Computed values

HSEsol run on ScIn2GaO6 (P-6m2), at 6 gigapascals finished: calculated band gap = 3.39 eV
DFT-PBE run on Mg2CrSeO8 (Amm2) finished: calculated band gap = 2.63 eV
DFT (r2SCAN) run on MgIn2HfO6 (P-6m2) finished: calculated band gap = 0.53 eV
DFT-PBEsol run on NbNiAl2 (I-4m2), ε_biax = -1.5% in the (001) plane finished: calculated band gap = 0.00 eV
HSEsol run on ScGe2SbTe5 (P3m1), ε_biax = +3% in the (0001) plane finished: calculated band gap = 0.55 eV
DFT-PBE run on zincblende Si0.5Ge0.5 (F-43m), ε_biax = +0.75% in the (001) plane finished: calculated band gap = 0.43 eV; vs observed: Si0.5Ge0.5 (alloy, amorphous): optical gap = 1.43 eV (film, hydrogenated a-Si,Ge:H, about 50 at.% Ge, magnetron sputtered, Tauc plot)
HSE06@PBE run on artroeite (H2PbAlO2F3), ε_biax = -2.4% in the (001) plane finished: calculated band gap = 5.71 eV
DFT-PBEsol run on Ta4MnS8 (P63/mmc), +3% shear strain between [1-100] and [11-20] (remark: not the ground state) finished: calculated band gap = 0.00 eV; vs observed: unstrained Ta4MnS8 (P63/mmc): band gap = 0 eV (metallic, no gap)
hybrid DFT (HSE06) run on ordered Hf0.5Ti0.5O2 (P2/c) finished: calculated band gap = 4.75 eV; vs observed: Hf0.5Ti0.5O2 (orthorhombic, Pbcn): optical gap = 3.42 eV (film, as deposited, indirect allowed transition, XPS Hf:Ti 0.48:0.52, optical absorption)
DFT-PBE run on MoTe4Br (P-1), at 4 GPa finished: calculated band gap = 0.61 eV
HSE06@PBE run on antifluorite Li2S (Fm-3m), -1% biaxial strain in the (001) plane finished: calculated band gap = 4.26 eV
HSE06@PBE run on MgCd2Zn3O6 (C222) finished: calculated band gap = 2.02 eV
DFT (LDA) run on Ga3ScAl2N6 (P31m) finished: calculated band gap = 2.76 eV
DFT (r2SCAN) run on CoNiC2 (P4/mmm) finished: calculated band gap = 0.00 eV
r2SCAN+D3(BJ) run on Be3La2P4 (P-6m2), ε_biax = -0.75% in the (0001) plane finished: calculated band gap = 0.00 eV
DFT (LDA) run on Sr2PbTi3O9 (P4/mmm), ε_biax = +1% in the (001) plane finished: calculated band gap = 1.78 eV
GLLB-SC run on SnGeSi2O8 (Pm), +2.4% uniaxial deformation along [001], cell otherwise fixed finished: calculated band gap = 4.30 eV
SCAN run on Sr3ZrSn2O9 (Cmmm) finished: calculated band gap = 2.87 eV
DFT-PBEsol run on Li2SrSiO4 (P3_121) finished: calculated band gap = 4.69 eV
DFT-PBE run on Mg6Cd2CN (P4/mmm) finished: calculated band gap = 0.00 eV
HSE06@PBE run on ordered WS0.75Se1.25 (P3m1) finished: calculated band gap = 1.20 eV
GW (G0W0@PBE) run on ε-FeSi, +2% (111) biaxial strain, out-of-plane dimension fixed (remark: doubtful: the step to a band edge, which was taken from another method's bands, may not hold here) finished: calculated band gap = 0.17 eV; vs observed: unstrained FeSi (B20, P213): band gap = 0.06 eV (approximate value)
DFT-PBE run on Ba2MnS3 (P-6) finished: calculated band gap = 0.22 eV
GLLB-SC run on Li2TaNbO6 (R-3) finished: calculated band gap = 5.19 eV